First-principles data

Zn₄SSeTe₂ in #25, neutral antisite Se on the S sublattice, 32-atom cell, from the pure elements / DFT (r2SCAN) / formation energy: 0.14 eV
Y₂Sc₃InN₆ in #5, neutral Sc vacancy (site 2 of 3), 36-atom cell, from the pure elements / PET-OMat-S (machine-learned potential) / formation energy: 8.52 eV
hexagonal CdTe, neutral H interstitial defect, 36-atom cell, Te-rich / DFT (r2SCAN) (remark: doubtful) / formation energy: 2.00 eV
Sc2Ni5Cu5 in Pmmm, neutral Sc vacancy (next to 10 Cu and 8 Ni), 24-atom cell, from the pure elements / PET-OMat-S (machine-learned potential) / formation energy: 3.51 eV
ZrSHBr, neutral antisite S on the Br sublattice in a sheet, 48-atom cell, from the pure elements / hybrid DFT (HSE06) (remark: doubtful: it includes the strain energy of another functional's geometry) / formation energy: 1.36 eV
Mg3Y3Pt2Cu in P31m, neutral Y vacancy, 27-atom cell, from the pure elements / DFT (r2SCAN) / formation energy: 2.90 eV
Hf₄S₃Se₃Te₂ in #1, neutral S vacancy (site 3 of 3), 24-atom cell, from the pure elements / SevenNet-0 (machine-learned potential) (remark: doubtful: it includes the strain energy of another functional's geometry) / formation energy: 3.30 eV
Ca₄La₂As₃O₂ in #139, neutral O self-interstitial, 44-atom cell, from the pure elements / vdW-DF-C09 (remark: doubtful: it includes the strain energy of another functional's geometry) / formation energy: -5.35 eV
MoRu₃Ni₄ in #8, neutral Ru vacancy (next to 3 Mo, 3 Ni and 6 Ru), 24-atom cell, from the pure elements / PET-OMat-S (machine-learned potential) / formation energy: 1.73 eV
MoPt₂Si₃ in #26, neutral antisite Pt on the Si sublattice (next to 4 Mo and 2 Pt), 24-atom cell, from the pure elements / hybrid DFT (HSE06) (remark: doubtful: it includes the strain energy of another functional's geometry) / formation energy: 2.84 eV
TaV₂Mn₃ in #123, neutral Mn vacancy (next to 6 Mn, 4 Ta and 4 V), 24-atom cell, from the pure elements / DFT (PBEsol) / formation energy: 2.29 eV
Sn₂Se₃Te in #6, neutral antisite Te on the Sn sublattice (next to 5 Se and 1 Te), 24-atom cell, from the pure elements / optB88-vdW (remark: doubtful: it includes the strain energy of another functional's geometry) / formation energy: 1.04 eV
Mg₂Ag₅Cu in #55, neutral antisite Ag on the Mg sublattice, 32-atom cell, from the pure elements / DFT (PBEsol) / formation energy: 0.62 eV
Na₄NpO₅ in #87, neutral antisite Np on the Na sublattice, 30-atom cell, from the pure elements / MS-PBEl (remark: doubtful: it includes the strain energy of another functional's geometry) / formation energy: -0.39 eV
VNi₁₄Ge in #123, neutral Ni vacancy (site 1 of 5), 32-atom cell, from the pure elements / DFT (r2SCAN) (remark: doubtful) / formation energy: 1.33 eV
Mn₃Cu₃Se₈ in #166, neutral antisite Mn on the Cu sublattice (4-fold site), 28-atom cell, from the pure elements / DFT (r2SCAN) / formation energy: -1.04 eV